{"formula": "a 6-atom Mn cluster on bare GaN(10-10)", "case": "lowest flat-lying form", "xc": "r2SCAN+rVV10", "remark": "the flat form isn't level", "shortest Mn-Mn distance within the cluster [Å]": 2.61, "shortest distance to a surface N atom [Å]": 1.96, "net Bader charge on the cluster [e]": 2.72, "net Hirshfeld spin moment on the cluster [μB]": 0.1, "adhesion energy against the free cluster frozen in this shape (positive if bound) [eV]": 11.60}
{"formula": "an O vacancy with added N near the interface of amorphous HfO2 on amorphous In2O3", "case": "1.3 Å into the amorphous In2O3 from interface 1", "xc": "DFT (r2SCAN)", "remark": "one site in one model; shallow levels aren't counted; includes a wider rearrangement of the stack", "stable charge across the gap of amorphous In2O3 [e]": 4}
{"formula": "4H-SiC", "sg": "P63mc", "case": "Zn on Si's site, 4H polytype, charge +1, spin 3/2, on the hexagonal site of Si, about C3v symmetry, nucleus: C with 4 Si at 1.88 to 1.90 Å, 2.95 Å from the atom with the most spin, mean of 3 alike", "xc": "hybrid DFT (HSE06)", "principal ¹³C hyperfine value (smallest in size) [MHz]": 1.08, "principal ¹³C hyperfine value (middle in size) [MHz]": 1.18, "principal ¹³C hyperfine value (largest in size) [MHz]": 6.10, "core-polarization part of the isotropic ¹³C hyperfine coupling [MHz]": -1.84}
{"formula": "a-In–Ga–Zn–O with cation ratio In:Ga:Zn = 2:1:1", "case": "O atom (bonded to 3 In and 1 Ga; 3.04 Å from the defect) at an O vacancy holding one H (charge +1; as H on metal; the missing O was bonded to 1 In, 1 Ga and 2 Zn; nearest metals In at 1.9 Å, Zn at 2.0 Å, Zn at 2.1 Å, Ga at 2.2 Å and Ga at 3.6 Å)", "xc": "DFT (r2SCAN)", "remark": "not checked against measurements; a learned potential made the glass; without the cell's charged background, about 0.2 eV higher per unit of positive charge; with the core hole its sign may differ", "initial-state O 1s binding-energy shift (relative to its element's mean in the defect-free film) [eV]": 0.10, "initial-state O 1s binding-energy shift (relative to the same atom without the defect) [eV]": -0.12}
{"formula": "Si3Ge (P-4m2 phase) in which phosphorus substitutes for 0.694% of the silicon (2.5×10²⁰ P atoms per cubic centimeter)", "case": "ordered alloy, periodic array of neutral dopants, site beside 4 Si, at the undoped r2SCAN lattice, site symmetry -42m, no spin-orbit coupling", "xc": "DFT (r2SCAN)", "remark": "the same calculation in HSE06 missed its lab check; another form is close in energy, and other methods may prefer it", "theoretical change in the band gap on doping (between the host-like band edges) [eV]": -0.002}
{"formula": "Ag (single atom) / free-standing pristine 1L 1H-WSe2", "case": "at the transition state for passing through", "xc": "r2SCAN+rVV10", "deformation energy of the sheet [eV]": 6.02}
{"formula": "surface-fluorinated α-Al2O3(0001), 10.2 F nm⁻²", "case": "reaction Al* + 3 F* + 2 HCl(g) → Al vacancy + AlFCl2(g) + 2 HF(g) at a top Al atom (originally bonded to 3 F and 3 O), in a rebuilt form of the surface, 1.37 nm² cell", "xc": "rev-vdW-DF2//r2SCAN+rVV10", "remark": "r2SCAN+rVV10 missed its lab check on which materials etch; the starting site has a lower form; the surface has many rebuilt forms, and lower ones may exist", "overall reaction energy per atom removed [eV]": 4.50}
{"formula": "gas-phase ion-pair formation e⁻ + GeMe3(NMe2) → GeMe3⁺ + NMe2⁻ + e⁻", "xc": "ωB97M-V//ωB97X-D3(BJ)", "remark": "not checked against measurements", "thermochemical threshold energy at 0 K [eV]": 9.00}
{"formula": "Σ = 9 (114) symmetric tilt boundary about [1-10] in bcc molybdenum decorated with interstitial nitrogen", "case": "one N atom per 0.21 nm² of boundary, pulled along its normal at 0 K with the lateral lattice held, 36-site bicrystal 4.5 Å across at its narrowest with boundaries 14 Å apart, strain counted from the clean bicrystal's length, tension positive", "xc": "DFT (PBEsol)", "normal stress (at 0% strain) [GPa]": -3.8, "normal stress (at 3% strain) [GPa]": 8.6, "normal stress (at 6% strain) [GPa]": 18.3, "normal stress (at 9% strain) [GPa]": 25.6, "normal stress (at 10.5% strain) [GPa]": 28.5, "normal stress (at 11.25% strain) [GPa]": 29.7}
{"formula": "gas-phase reaction CoCp2 → CoCp + Cp", "xc": "ωB97M(2)//PBE0-D3(BJ)", "remark": "not checked against measurements; far from the other functionals; a ground state's spin is unsure", "reaction enthalpy at 298 K [kJ/mol]": 456.7}
{"formula": "gas-phase reaction GeCl3(NHiPr) → GeCl3(NH2) + propene", "xc": "ωB97M(2)//PBE0-D3(BJ)", "remark": "not checked against measurements", "reaction enthalpy at 298 K [kJ/mol]": 74.8}
{"formula": "He–Cd pair (neutral atoms, isolated)", "case": "lowest electronic state found, head-on collision, by centre-of-mass energy", "xc": "scalar-relativistic CCSD(T)", "remark": "not checked against measurements", "distance of closest approach (at 1000 eV) [Å]": 0.2785, "distance of closest approach (at 3000 eV) [Å]": 0.157}
{"formula": "Ni2Zn11", "sg": "I-43m", "xc": "RPBE//rev-vdW-DF2", "remark": "not checked against measurements", "harmonic free energy of formation at 200 °C [eV/atom]": -0.123, "harmonic free energy of formation at 300 °C [eV/atom]": -0.120, "harmonic free energy of formation at 400 °C [eV/atom]": -0.117}
{"formula": "bare copper(111)", "case": "reaction Hf(NEtMe)4 → Hf(NEtMe)3* + NEtMe* (Hf(NEtMe)4 = tetrakis(ethylmethylamido)hafnium) at a full inhibitor layer of ethanol (bound by EtOH → C2H5O* + ½ H2; 4.7 per nm²), less one molecule per cell,, 1.48 nm² cell, gas at 10 Pa", "xc": "transition-state theory on rev-vdW-DF2//r2SCAN+rVV10", "remark": "not checked against measurements; from a constrained structure, not a true saddle; the inhibitors move aside, over an unknown barrier; with estimated vibrations", "Arrhenius activation energy of the reaction from the adsorbed state (250 °C) [eV]": 0.61, "log10 of the rate constant of the reaction from the adsorbed state in s⁻¹ (250 °C)": 5.1, "log10 of the forward rate per site in s⁻¹, ignoring the reverse reaction (250 °C)": -4.6}
{"formula": "Ti–Rh pair (neutral atoms, isolated)", "case": "lowest electronic state found, relative to the separate atoms", "xc": "scalar-relativistic LDA", "remark": "not checked against measurements", "interaction energy (0.6 Å apart) [eV]": 943.5, "interaction energy (0.7 Å apart) [eV]": 524.4, "interaction energy (0.8 Å apart) [eV]": 293.4, "interaction energy (0.9 Å apart) [eV]": 168.3, "interaction energy (1 Å apart) [eV]": 97.68, "interaction energy (1.1 Å apart) [eV]": 55.79}
{"formula": "gaseous CoEt(CO)3", "case": "name: tricarbonyl(ethyl)cobalt", "xc": "B2GP-PLYP-D3(BJ)//ωB97X-D3(BJ)", "remark": "not checked against measurements; the double hybrid and the other functionals disagree; spin-contaminated", "vertical ionization energy [eV]": 9.03, "adiabatic ionization energy [eV]": 8.62, "adiabatic electron affinity (the anion is rearranged) [eV]": -0.40}